Computed values

We ran transition-state theory on r²SCAN+rVV10 on the reaction SiH2Cl2(g) → SiH2Cl* + Cl* (dissociative adsorption) at two neighbouring top atoms (bare Si and bare Si) on otherwise H-covered (0001) surface of 4H-SiC (0.98 nm² supercell) (remark: this method missed its lab check on barriers; a spin crossing wasn't calculated; its electronic state is in doubt) and found that its log10 r (r in s⁻¹ per free site), from the gas phase at 1 Torr and 1100 °C is 2.4, its log10 r (r in s⁻¹ per free site), from the gas phase at 1 Torr and 1350 °C is 2.5 and its log10 r (r in s⁻¹ per free site), from the gas phase at 1 Torr and 1600 °C is 2.5.
We ran r²SCAN+rVV10 on a neutral S atom on N's site in H-covered GaN(0001)-2×2 with N adatoms (1.05 nm² cell) (remark: this method missed its lab check; may include the trapping of the dopant's carrier; the polar slab has an unscreened field) and found that its segregation energy from the sixth to the fourth atomic layer, negative if favourable is -0.40 eV.
When the reaction Te (adatom) + As (top layer) → Te (top layer) + As (adatom) (an adatom's exchange into the top layer) on clean GaAs(110) (1.35 nm² cell) is calculated with RPBE//r²SCAN+rVV10 (remark: not checked against measurements), the reaction energy ΔE is 0.09 eV.
We ran harmonic transition-state theory on r²SCAN+rVV10//rev-vdW-DF2 on the reaction Ni(tmeda)Cl2* → Ni(CH3N(CH2)CH2CH2N(CH3)CH3)Cl2* + H* on Al/Ni-terminated NiAl(110) (tmeda: tetramethylethylenediamine) (remark: the same calculation in rev-vdW-DF2 missed its lab check on barriers; may be bound too weakly, as this method favours another spin; the barrier may be too low, as DFT didn't follow the whole path) and found that its 200 °C forward rate constant, log10(k/s⁻¹) is 0.3, its 300 °C forward rate constant, log10(k/s⁻¹) is 2.4, its 400 °C forward rate constant, log10(k/s⁻¹) is 4.0, its log₁₀(k_−1/s⁻¹), reverse step, per site with θ = 1 for each reacting adsorbate, T = 300 °C is 0.8 and its log10 of the reactive sticking probability at 300 °C is -2.0.
We ran harmonic transition-state theory on rev-vdW-DF2 on the reaction SiI2N(C(CH3)(NCH3))(CH3)* → SiIN(C(CH3)(NCH3))(CH3)* + I* on Ni-terminated δ-Ni2Si(100) (axes b < a < c) (remark: this method missed its lab check on barriers) and found that its 200 °C forward rate constant, log10(k/s⁻¹) is 12.0, its 300 °C forward rate constant, log10(k/s⁻¹) is 12.1 and its 400 °C forward rate constant, log10(k/s⁻¹) is 12.2.
When a Zn atom (bonded to 5 O; 3.36 Å from the defect) at interstitial H (charge -1; as H on metal; nearest metals In at 1.7 Å, Ga at 2.5 Å, Ga at 2.6 Å, Ga at 3.3 Å and Ga at 3.3 Å) in amorphous phase of In-Ga-Zn-O with 2:2:1 cation stoichiometry is calculated with r2SCAN meta-GGA (remark: not checked against measurements; a learned potential made the glass; the structure isn't a minimum in HSE06; usually not the lowest form at this charge; without the cell's charged background, about 0.2 eV higher per unit of positive charge; with the core hole its sign may differ), the ΔE$_{B}$(Zn 1s, initial state) with respect to the pristine-film Zn average is 0.35 eV and the Zn 1s binding energy shift without final-state effects, relative to the same atom in the absence of the defect is -0.10 eV.
We ran scalar-relativistic CCSD(T) on a free pair of neutral fluorine and niobium atoms (lowest-lying state found, measured from the free-atom dissociation limit) (remark: not checked against measurements) and found that its E$_{int}$ at R = 0.3 Å is 2896.6 eV, its E$_{int}$ at R = 0.35 Å is 1967.5 eV, its E$_{int}$ at R = 0.4 Å is 1388.4 eV, its E$_{int}$ at R = 0.45 Å is 1012.3 eV, its E$_{int}$ at R = 0.5 Å is 754.7 eV and its E$_{int}$ at R = 0.6 Å is 424.6 eV.
We ran transition-state theory on optB88-vdW//r²SCAN+rVV10 on tetrakis(dimethylamido)hafnium adsorbed on a full inhibitor layer of acetic acid (bound by AcOH + OH* → C2H3O2* + H2O; 6.7 per nm²) on a-HfO$_{2}$ (6.7 OH/nm²) (surface cell area 1.19 nm²) (remark: not checked against measurements; one patch of a glass that a learned potential made; with estimated vibrations) and found that its decadic logarithm of the molecular desorption rate constant in s⁻¹ at 150 °C is 12.9.